Within HSE06, Cu replacing Hf in ordered Hf0.5Zr0.5O2 (Pc, no. 7) (polar orthorhombic phase, Hf and Zr in alternate (001) planes, charge 0, spin 3/2, about C1 symmetry, nucleus: O with 1 Cu at 1.96 Å and 2 Zr at 2.03 to 2.15 Å, 1.96 Å from the atom with the most spin) (remark: a lower, rearranged state exists) is found to have a principal ¹⁷O hyperfine value (smallest in size) of -7.18 MHz, a principal ¹⁷O hyperfine value (middle in size) of -7.94 MHz, a principal ¹⁷O hyperfine value (largest in size) of -43.5 MHz and a core-polarization part of the isotropic ¹⁷O hyperfine coupling of 10.1 MHz. The F–As complex (F_i–As_Si) in alpha-quartz SiO2 (charge +1, spin 1/2, about C1 symmetry, nucleus: O with 2 Si at 1.60 to 1.62 Å, 4.06 Å from the atom with the most spin) was studied in HSE06, where its principal ¹⁷O hyperfine value (smallest in size) equals 0.22 MHz, its principal ¹⁷O hyperfine value (middle in size) equals 0.39 MHz, its principal ¹⁷O hyperfine value (largest in size) equals -10.4 MHz and its core-polarization part of the isotropic ¹⁷O hyperfine coupling equals 2.79 MHz. Al replacing Ti in rutile (TiO2) (charge 0, spin 1/2, about C1 symmetry, nucleus: O with 3 Ti at 1.90 to 2.02 Å, 2.77 Å from the atom with the most spin, mean of 2 alike) was studied in HSE06, where its principal ¹⁷O hyperfine value (smallest in size) equals -0.76 MHz, its principal ¹⁷O hyperfine value (middle in size) equals -1.02 MHz, its principal ¹⁷O hyperfine value (largest in size) equals -13.1 MHz and its core-polarization part of the isotropic ¹⁷O hyperfine coupling equals 3.29 MHz. As replacing Zr in monoclinic ZrO2 (P21/c, no. 14) (charge 0, spin 1/2, about C1 symmetry, nucleus: O with 3 Zr at 2.09 to 2.21 Å, 2.51 Å from the atom with the most spin) was studied in HSE06 (remark: this charge is never the stable one), where its principal ¹⁷O hyperfine value (smallest in size) equals -13.5 MHz, its principal ¹⁷O hyperfine value (middle in size) equals -13.5 MHz, its principal ¹⁷O hyperfine value (largest in size) equals -33.2 MHz and its core-polarization part of the isotropic ¹⁷O hyperfine coupling equals 5.04 MHz. Within HSE06, Fe on Hf's site in monoclinic HfO2 (P21/c) (charge -2, spin 2, about C1 symmetry, nucleus: O with 3 Hf at 2.08 to 2.19 Å and 1 Fe at 2.31 Å, 2.31 Å from the atom with the most spin) is found to have a principal ¹⁷O hyperfine value (smallest in size) of -4.69 MHz, a principal ¹⁷O hyperfine value (middle in size) of -5.05 MHz, a principal ¹⁷O hyperfine value (largest in size) of -9.93 MHz and a core-polarization part of the isotropic ¹⁷O hyperfine coupling of 0.78 MHz. The N–N complex (N_O–N_O) in alpha-Al2O3 (charge +2, spin 1, about C1 symmetry, nucleus: O with 4 Al at 1.85 to 2.01 Å, 3.24 Å from the atom with the most spin) was studied in HSE06, where its principal ¹⁷O hyperfine value (smallest in size) equals -3.01 MHz, its principal ¹⁷O hyperfine value (middle in size) equals -3.09 MHz, its principal ¹⁷O hyperfine value (largest in size) equals -10.5 MHz and its core-polarization part of the isotropic ¹⁷O hyperfine coupling equals 1.78 MHz. Within HSE06, an oxygen divacancy (V_O–V_O) in C-type Y2O3 (charge -1, spin 1/2, about C2 symmetry, nucleus: O with 4 Y at 2.22 to 2.34 Å, 2.34 Å from the atom with the most spin, mean of 2 alike) is found to have a principal ¹⁷O hyperfine value (smallest in size) of -3.60 MHz, a principal ¹⁷O hyperfine value (middle in size) of -4.04 MHz, a principal ¹⁷O hyperfine value (largest in size) of -10.9 MHz and a core-polarization part of the isotropic ¹⁷O hyperfine coupling of 1.40 MHz.